## Ru(PF3) adsorbed on Ru(0001) precovered with 9.8 O per nm², 1.02 nm² cell
optB88-vdW//rev-vdW-DF2 results
remark: the same calculation in rev-vdW-DF2 missed its lab check on clean surfaces; a bond is so stretched that an adsorbate may be little more than its pieces; a ligand is bound by another atom than usual
change in adsorbate binding energy from the clean surface (positive = weakened, negative = strengthened): 0.89 eV

## the reaction HCN* → CN* + H* on Si-terminated tetragonal MoSi2(112)
r²SCAN+rVV10//rev-vdW-DF2 results
remark: not checked against measurements; the surface itself rearranges
ΔE_r (each adsorbed species calculated separately): 0.19 eV

## SiOCH, modeled as methylated amorphous SiO2 with 2.8 Si-CH3 and 1.4 OH per nm², reaction O-[C4H12NSi]* + MoO2Cl2 → O-MoOCl2(O[C4H12NSi])* at a full inhibitor layer of bis(dimethylamino)dimethylsilane (bound by SiMe2(NMe2)2 + H* → SiC4H12N* + C2H7N; 0.7 per nm²), 1.45 nm² cell, gas at 10 Pa
transition-state theory on r²SCAN+rVV10 results
remark: not checked against measurements; from a constrained structure, not a true saddle; one patch of a glass that a learned potential made; the slab may have a lower form; with estimated vibrations
log10(A / s⁻¹) for the reaction from the adsorbed state at 400 °C: 12.5
log10[k(400 °C)/s⁻¹] for the adsorbed precursor state reacting: 0.6

## fluorinated monoclinic ZrO2(-111), with 18.0 F per nm², reaction Zr* + 4 F* + 3 CH4(g) → Zr vacancy + ZrF(CH3)3(g) + 3 HF(g) at a top Zr atom (originally bonded to already come out onto the surface, 6.4 Å from its site, and has 6 F), in a rebuilt form of the surface, 1.33 nm² cell
ωB97M-V//r²SCAN+rVV10 results
remark: r2SCAN+rVV10 missed its lab check on which materials etch; the surface has many rebuilt forms, and lower ones may exist; the surface is metastable, as it has a lower form
overall reaction energy per removed atom: 9.82 eV

## reaction RuF* + H* → Ru* + HF* on Ru/Si-terminated CsCl-type RuSi(110)
RPBE//rev-vdW-DF2 results
remark: this method puts whole depositions too far uphill
ΔE_r (each adsorbed species calculated separately): 0.82 eV

## In2O3 in the amorphous state, O atom (bonded to 4 In; 2.88 Å from the defect) at interstitial H (charge +1; as a hydroxyl; nearest metals In at 2.6 Å, In at 2.6 Å, In at 2.7 Å, In at 3.1 Å and In at 3.3 Å)
r2SCAN results
remark: not checked against measurements; a learned potential made the glass; without the cell's charged background, about 0.2 eV higher per unit of positive charge; with the core hole its sign may differ
ΔE_B(O 1s, initial state) with respect to the pristine-film O average: 0.59 eV
defect-induced initial-state shift in the O 1s binding energy of the same atom: 0.26 eV

## amorphous InGaZnO4, O atom (bonded to 2 In and 1 Zn at 1.98 to 2.14 Å), defect-free, quenched sample 1
r²SCAN with semicore states results
remark: such values missed their lab check; a learned potential made the glass
oxygen-17 quadrupolar coupling C_Q: 3.68 MHz

## Ti_4 on graphene, lowest heaped or upright form
r²SCAN+rVV10 results
d_min(Ti-Ti) in the cluster: 2.55 Å
distance to the nearest surface C atom: 2.29 Å
q_B(cluster): 2.13 e
sum of the Hirshfeld spin moments of the cluster atoms: 4.4 μ_B
adhesion energy from a single-point free-cluster reference at the supported geometry (positive if bound): 4.39 eV

## an isolated pair of neutral N and Ta atoms, lowest electronic state found, relative to the separate atoms
scalar-relativistic ωB97M-V results
remark: not checked against measurements
E_int at R = 0.2 Å: 8083.2 eV
E_int at R = 0.25 Å: 4926.0 eV
E_int at R = 0.3 Å: 3204.7 eV
E_int at R = 0.35 Å: 2152.1 eV
E_int at R = 0.4 Å: 1482.1 eV
E_int at R = 0.45 Å: 1049.5 eV

## alpha-Al2O3 in R-3c, Fe-on-Al substitution, charge +1, spin 1, about C1 symmetry, nucleus: Fe with 6 O at 1.84 to 1.92 Å, part of the defect and with the most spin
HSE06 results
∫(ρ↑ − ρ↓) dV over the atom's Voronoi cell: 2.012 electrons
s-orbital spin population in the atom's PAW sphere: 0.012 electrons
N_p↑ − N_p↓ in the atom's PAW sphere: 0.024 electrons
d-orbital spin population in the atom's PAW sphere: 1.975 electrons

## polar orthorhombic (Pca21) HfO2, (001) film at +2% biaxial strain, uniform polarization reversal with the polar and spacer layers swapping roles
r²SCAN+rVV10 results
remark: not checked against measurements
P_sp (half the switching charge along c): 46.4 μC/cm2

## otherwise H-covered 4H-SiC(000-1) with bilayer steps, reaction C3H8(g) → CH(CH3)2* + H* (dissociative adsorption; CH(CH3)2 goes to the Si atom and H to the C atom) at an atom of a step's edge and a top atom bonded to it (bare Si and bare C), 2.62 nm² cell
HSE06-D3(BJ)//r²SCAN+rVV10 results
remark: r2SCAN+rVV10 missed its lab check on barriers
surface reaction barrier from the adsorbed reactant, E_act: 1.55 eV
energy of the transition state above the separated reactants: 1.09 eV
activation energy for the back reaction: 3.47 eV
overall reaction barrier, maximum energy rise from any state to a subsequent state: 1.55 eV

## surface reaction HCN_ads → CH_ads + N_ads on single-crystal Ni(111)
r²SCAN+rVV10//rev-vdW-DF2 results
remark: the same calculation in rev-vdW-DF2 missed its lab check
activation energy (E_a) relative to the adsorbed reactant state: 1.43 eV
apparent activation energy relative to the gas-phase reactant: -0.49 eV

## Cu2 Ge1 Te4 Zn1 in I-42m, r2SCAN structure
PBEsol results
remark: without dispersion, so weakly bound layers or chains may lie too far apart; its Fermi surface is small, so slight doping could change this greatly; it has a gap, or nearly one, in some functional, so may be no metal
ρ₀λ product along a (constant mean free path approximation): 183 ×10⁻¹⁶ Ω m²
resistivity–mean free path product for transport along c, constant-λ approximation: 193 ×10⁻¹⁶ Ω m²
resistivity times electron mean free path (same λ for all states, from the directional mean of the conductivity): 186 ×10⁻¹⁶ Ω m²

## polar orthorhombic (Pca21) Hf0.75Zr0.25O2 with uncompensated vacancies on 3.12% of the O sites, stress-free, one quasi-random Hf24Zr8O62 cell
r2SCAN results
remark: not checked against measurements
unit-cell dimension a: 5.255 Å
unit-cell edge b: 5.041 Å
c-axis lattice parameter: 5.052 Å

## amorphous In-Ga oxide (In:Ga = 1:5), O vacancy holding one H (charge 0; as H on metal; the missing O was bonded to 1 In and 2 Ga; nearest metals Ga at 1.9 Å, In at 2.1 Å, Ga at 2.1 Å, Ga at 3.1 Å and Ga at 3.6 Å)
r2SCAN results
remark: not checked against measurements; a learned potential made the glass; this form is never the stable one in HSE06
rms EPR linewidth ΔB_rms (whole pattern, In, Ga and H hyperfine structure): 192.1 mT
overall ESR hyperfine broadening from In, Ga and H nuclei (standard deviation σ, single dominant nucleus excluded): 92.2 mT
spin-density participation ratio normalised to a cell of about 180 atoms: 0.040

## gaseous InBr2, name: indium dibromide
binary-encounter-Bethe (BEB) theory on Hartree-Fock orbitals with an ωB97M-V threshold results
remark: not checked against measurements
k_ion (Maxwellian electrons, k_BT = 2 eV): 4.5e-16 m³/s
k_ion (Maxwellian electrons, k_BT = 3 eV): 3.5e-15 m³/s
k_ion (Maxwellian electrons, k_BT = 5 eV): 2.1e-14 m³/s
k_ion (Maxwellian electrons, k_BT = 10 eV): 9.7e-14 m³/s

## bare Mo(110) surface, TaCl5 adsorbed on a full inhibitor layer of (dimethylamino)trimethylsilane (bound by SiMe3(NMe2) → SiC5H14N* + ½ H2; 2.0 per nm²), 1.54 nm² cell
r²SCAN+rVV10 results
remark: not checked against measurements
energy change on adsorption of the intact molecule (negative if bound): -1.14 eV

## amorphous TiO2 with 4.1×10¹⁴ OH/cm², tetrakis(dimethylamido)hafnium adsorbed on a full inhibitor layer of acetic acid (bound by AcOH + OH* → C2H3O2* + H2O; 4.1 per nm²), less one molecule per cell,, 1.46 nm² cell
transition-state theory on r²SCAN+rVV10 results
remark: not checked against measurements; one patch of a glass that a learned potential made; with estimated vibrations
log10 of the rate coefficient for molecular desorption in s⁻¹ at 150 °C: 11.6

## step in which adsorbed CH2CH and adsorbed O react to give adsorbed CH2C and adsorbed OH on Rh(211)
RPBE//rev-vdW-DF2 results
transition-state energy relative to the separately adsorbed reactants: 1.21 eV

## c-Si, C substitutional adjacent to an Au substitutional, charge -1, spin 1, about C3v symmetry, nucleus: Si with 3 Si at 2.35 Å and 1 Au at 2.47 Å, 2.47 Å from the atom with the most spin, mean of 3 alike
r²SCAN on HSE06 geometries results
∫(ρ↑ − ρ↓) dV over the atom's Voronoi cell: 0.255 electrons

## amorphous In-Zn mixed oxide with a molar In-to-Zn ratio of 1:2, O atom (bonded to 2 In and 2 Zn at 1.99 to 2.14 Å), defect-free, quenched sample 2
LAK on r²SCAN geometries results
remark: such values missed their lab check; a learned potential made the glass; the sign means little, as η is near 1
oxygen-17 quadrupolar coupling C_Q: -0.98 MHz

## the reaction HCOOH* → HCOO* + H* on Ir(111) precovered with 11.6 F per nm², 1.03 nm² cell
r²SCAN+rVV10//rev-vdW-DF2 results
remark: the same calculation in rev-vdW-DF2 missed its lab check on clean surfaces' barriers; the barrier may be too high, as the path starts above the reactants' lowest state
activation energy (E_a) relative to the adsorbed reactant state: 1.03 eV
transition-state energy relative to the separately adsorbed products: 1.24 eV
change in apparent activation energy relative to the clean surface, both measured from the gas phase: -0.48 eV

## bare TiN(100), S atom (bonded to 2 C, and to Ti of the surface) of intact adsorbed thiophene, coverage 0.86 per nm²
PBEsol ΔSCF on r²SCAN+rVV10 geometries results
remark: its lab check passed, but had no case like this
BE(S 2p3/2) relative to the Fermi edge with single-line experimental calibration: 163.11 eV